{"compound": "Ag₃SeO₄F(211)", "space_group": "P4̄3m", "method": "r²SCAN", "E_surf [J m-2]": 0.41}